- Ir7V4Ge6 (#229): GGA-PBE formation energy -0.25 eV per atom
- Co2NiPt3 (P-3m1): PET-OMat-S (machine-learned potential) formation energy 0.04 eV per atom